1. MgAl2O4 spinel (Fd-3m), Gd on Al's site, in the growth that favours it most, with chemical potentials relative to the elements of -1.38 eV for Gd and -0.2 eV for Al: r2SCAN with HSE06 band edges (remark: not converged with the cell's size; the guest's 4f shell is frozen; not checked against measurements) E_form at the VBM (q = 0) 2.86 eV, E_form at the VBM (q = -1) 10.20 eV, E_form at the VBM (q = -2) 17.97 eV, ΔH_f (E_F = E_VBM + E_g/2) 2.86 eV
2. ferroelectric LiTaO3, Bi(Ta) center, growth conditions chosen to minimise the dopant's formation energy, chemical potentials of -1.7 eV (Bi) and -8.51 eV (Ta) referenced to the elements: r2SCAN with HSE06 band edges (remark: not checked against measurements) E_form at the VBM (q = 0) 1.49 eV, E_form at the VBM (q = -1) 4.56 eV, E_form at the VBM (q = -2) 7.35 eV, ΔH_f (E_F = E_VBM + E_g/2) 1.49 eV
3. ordered Hf0.5Zr0.5O2 (Cmmm), Y(Hf) center, growth conditions chosen to minimise the dopant's formation energy, chemical potentials of -8.3 eV (Y) and -9.21 eV (Hf) referenced to the elements: r2SCAN with HSE06 band edges (remark: the host itself is unstable; the chemical potentials are unsure; not checked against measurements) E_form at the VBM (q = +1) 2.06 eV
4. ordered In0.75Al0.25As (P-43m), Pt(Al) center, ordered alloy, at the chemical-potential limit that minimizes the defect formation energy, μ_Pt = -1.24 eV and μ_Al = -0.94 eV referenced to the elements: r2SCAN+rVV10 with HSE06 band edges (remark: the defect may not keep this charge in a larger cell; not checked against measurements) E_form at the VBM (q = +3) 2.63 eV
5. tetragonal BaTiO3 (P4mm), Ir(Ba) center, growth conditions chosen to minimise the dopant's formation energy, chemical potentials of 0 eV (Ir) and -5.45 eV (Ba) referenced to the elements: r2SCAN with HSE06 band edges (remark: the perfect host is probably unstable at 0 K; not checked against measurements) E_form at the VBM (q = +4) -2.49 eV, E_form at the VBM (q = +3) -1.58 eV, E_form at the VBM (q = +2) -0.37 eV, E_form at the VBM (q = +1) 1.00 eV, E_form at the VBM (q = 0) 3.31 eV, E_form at the VBM (q = -1) 5.81 eV
6. ordered Ga0.875Al0.125As (F-43m), La(Ga) center, ordered alloy, 4a site coordinated by 4 As at an average distance of 2.46 Å, under the growth conditions most favorable for this defect, Δμ_La = -2.77 eV and Δμ_Ga = -0.02 eV relative to the elemental phases: r2SCAN with HSE06 band edges (remark: not converged with the cell's size; the defect may not keep this charge in a larger cell; not checked against measurements) E_form at the VBM (q = +1) 3.01 eV
7. hexagonal GeO2, As(O) center, growth conditions chosen to minimise the dopant's formation energy, chemical potentials of -0.07 eV (As) and -2.62 eV (O) referenced to the elements: r2SCAN with HSE06 band edges (remark: not converged with the cell's size; an unsure finite-size correction; not checked against measurements) E_form at the VBM (q = +5) -8.51 eV
8. zincblende CdS (F-43m), Bi(S) center, growth conditions chosen to minimise the dopant's formation energy, chemical potentials of 0 eV (Bi) and -1.61 eV (S) referenced to the elements: r2SCAN with HSE06 band edges (remark: not checked against measurements) E_form at the VBM (q = +2) 0.18 eV, E_form at the VBM (q = +1) 0.65 eV, E_form at the VBM (q = 0) 1.66 eV, E_form at the VBM (q = -1) 3.25 eV, ΔH_f (E_F = E_VBM + E_g/2) 1.66 eV
9. ordered Sc0.125Al0.875N (Cm), Li(Sc) center, ordered alloy, at the chemical-potential limit that minimizes the defect formation energy, μ_Li = -0.56 eV and μ_Sc = -3.33 eV referenced to the elements: r2SCAN with HSE06 band edges (remark: the host itself is unstable; the chemical potentials are unsure; the defect may not keep this charge in a larger cell; an unsure finite-size correction; not checked against measurements) E_form at the VBM (q = +4) 2.30 eV
10. rutile MgF2 (P42/mnm), interstitial W, in the growth that favours it most, with chemical potentials relative to the elements of 0 eV for W: r2SCAN with HSE06 band edges (remark: a lower state may be missing; not checked against measurements) E_form at the VBM (q = +1) 4.62 eV, E_form at the VBM (q = 0) 12.04 eV, E_form at the VBM (q = -1) 20.40 eV, E_form at the VBM (q = -2) 29.63 eV
11. MgZnO2 (Pmc21), Er on Zn's site, an ordered alloy, with chemical potentials relative to the elements of 0 eV for Er and 0 eV for Zn: r2SCAN with HSE06 band edges + a hydrogenic model with r2SCAN's band mass (remark: the guest's 4f shell is frozen; not checked against measurements) E_form at the VBM (q = 0) -2.79 eV
12. MgZnSe2 (P-4m2), Y on Mg's site, an ordered alloy, in the growth that favours it most, with chemical potentials relative to the elements of -3 eV for Y and -1.29 eV for Mg: r2SCAN+rVV10 with HSE06 band edges + a hydrogenic model with r2SCAN's band mass (remark: not checked against measurements) E_form at the VBM (q = 0) 2.23 eV